| Crystal | Space group | Functional | Volume [Å^3/atom] |
|---|---|---|---|
| V2Mn3CoSi2 | R3m | r²SCAN+rVV10 | 10.9 |